Simulation summary

Compound & Symmetry & Case & Functional & Remark & Electron affinity [eV] \\
\hline
F$_2$H$_2$Sn & P2$_1$ & 2D slab, 1-layer & HSE06+D3(BJ) & - & 1.40 \\
scandium niobate & C2/c & (010) surface, 5.2 Å thick film & WC & doubtful: the cells may differ in a second way, such as a distortion that only some of them made, so their differences needn't come from the stated change & 2.82 \\